Within DFT-PBE, the (11-20) facet of rhombohedral ZnBeSTe (R3m, rhombohedral) (thickness t = 7.8 Å) is found to have an average nearest-neighbor distance of 2.253 angstrom, a z_max − z_min of the slab's atomic positions of 7.005 angstrom and a min. internuclear distance of 2.079 angstrom. Within LDA+U, an ultrathin sheet of trigonal H2FeO2 (P-3m1, trigonal) (2L) (remark: doubtful) is found to have a net magnetic moment μ of 0.80 Bohr magnetons per atom. Within PBEsol0, the (100) facet of tetragonal ordered InSb0.5As0.5 (P-4m2, tetragonal) (thickness t = 20.4 Å) is found to have an electron affinity χ of 4.14 eV. Within PBE+D3(BJ), substitutional Pb on the In site (next to 1 Ga and 3 S) in trigonal Ga2In2SSe3 (P3m1, trigonal) (12.5% Pb doping) (remark: doubtful: the moment doesn't fit the electron count, so bands are partly filled on this k-mesh) is found to have a M_tot per cell of 0.734 Bohr magnetons and a maximum local spin moment of 0.095 Bohr magnetons. Within DFT (LDA), substitutional N on the O site (next to 2 Si) in tetragonal ordered Ge0.25Si0.75O2 (P-4, tetragonal) (substitution level 1/16) is found to have a M_tot per cell of 1 Bohr magnetons and a maximum local spin moment of 0.291 Bohr magnetons. Within DFT-PBE, the (111) facet of α-elemental iron (thickness t = 5.7 Å) is found to have a net magnetic moment μ of 2.66 Bohr magnetons per atom. An ultrathin sheet of monoclinic VHfSe4 (C2/m, monoclinic) (2L) was studied in PBE+D3(BJ), where its net magnetic moment μ equals 0.19 Bohr magnetons per atom. Within PBEsol+D3, an ultrathin sheet of monoclinic SnPbI4 (P2/m, monoclinic) (2L) is found to have a calculated lowest direct bandgap of 2.104 eV. Within DFT (r2SCAN), the (001) facet of B1 silver(I) bromide (thickness t = 8.8 Å) is found to have an ionisation energy of 5.70 eV. Experimentally, AgBr (Fm-3m) has an ionisation energy of 6 eV (photoemission threshold). Within PBE+D3(BJ), monoclinic ordered Ta0.5Nb0.5Cl4 (C2, monoclinic) is found to have a mean interatomic distance between niobium and its 6 nearest neighbouring atoms of 2.427 angstrom and a mean interatomic distance between tantalum and its 6 nearest neighbouring atoms of 2.414 angstrom. tetragonal GeC3 (P-4m2, tetragonal) was studied in GFN1-xTB (tight binding), where its incompressibility equals 291 GPa. A neutral Sb-site vacancy in indium(III) antimonide-I (32-atom cell, In-rich growth conditions) was studied in r²SCAN+D3(BJ) (remark: doubtful: it includes the strain energy of another functional's geometry), where its defect formation energy equals 2.53 eV.